First-principles data

Crystal & Case & Functional & Remark & Result \\
\hline
B at the coincidence heterointerface of Ir(111) on Si-terminated 3C-SiC(111) & most stable site, one solute atom per 0.77 nm², matched at 4:3 surface cells, rotated by 30°, SiC strained by 1.9% and 1.9% & DFT (r2SCAN) & an idealized interface, with no sites tried inside the SiC & nearest C neighbour distance from the B solute 1.58 Å; nearest Ir neighbour distance from the B solute 2.09 Å; nearest Si neighbour distance from the B solute 2.16 Å; atoms-in-molecules (AIM) charge of the B solute atom 0.71 e; Voronoi volume of the B solute 8.6 Å³ \\
interstitial B at the coincidence interface of RuAl(110) with Si-terminated 3C-SiC(111) & most stable site, one solute atom per 1.64 nm², matched at 13:20 surface cells, rotated by 16.1°, SiC strained by 0.8% and -1.3% & DFT (r2SCAN) & an idealized interface, with no sites tried inside the SiC; the host has moments that may be an artifact & nearest C neighbour distance from the B solute 1.61 Å; nearest Ru neighbour distance from the B solute 2.05 Å; nearest Si neighbour distance from the B solute 2.06 Å; atoms-in-molecules (AIM) charge of the B solute atom -0.06 e; Voronoi volume of the B solute 8.9 Å³ \\